Computed values

r²SCAN+rVV10 gives MgCu2-type Al₂Sc a K0 of 96 GPa.

DFT-r2SCAN predicts that silver chromium zirconium sulfide (AgCrZrS₄) (Imma) has a K0 of 80 GPa.

DFT-r2SCAN predicts that strontium rhodium carbide (Sr₂RhC₂) (P3̄m1) has a K0 of 68 GPa.

DFT-r2SCAN predicts that L12 hafnium trialuminide has a K0 of 114 GPa.